{"compound": "single Mo atom adsorbed at an A-type, square-microfaceted step of Au(111)", "method": "RPBE", "remark": "the same calculation in r2SCAN+rVV10 missed its lab check on metal adatoms; the adatom is metastable, as it's lower once it enters or rearranges the surface", "adsorption energy at the step's foot, from the free atom (negative if bound) [eV]": -2.887}
{"compound": "single W adatom at a close-packed step of Rh(100)", "method": "RPBE", "remark": "the same calculation in r2SCAN+rVV10 missed its lab check on metal adatoms; the adatom is metastable, as it's lower once it enters or rearranges the surface", "adsorption energy at the step's foot, from the free atom (negative if bound) [eV]": -7.237}
{"compound": "a single Mn adatom at a B step (with a triangular microfacet) of Ru(0001)", "method": "RPBE", "remark": "the same calculation in r2SCAN+rVV10 missed its lab check on metal adatoms", "adsorption energy at the step's foot, from the free atom (negative if bound) [eV]": -3.432}
{"compound": "Ti monomer at a B step, the kind with triangular microfacets, on Ti(0001)", "method": "r2SCAN+rVV10", "remark": "this method missed its lab check on metal adatoms; functionals disagree on its spin", "adsorption energy at the step's foot, from the free atom (negative if bound) [eV]": -4.748}
{"compound": "Sb/Pd(111) (single adatom, B step, triangular microfacet)", "method": "r2SCAN+rVV10", "remark": "not checked against measurements; the slab's magnetism may be an artefact", "adsorption energy at the step's foot, from the free atom (negative if bound) [eV]": -5.483}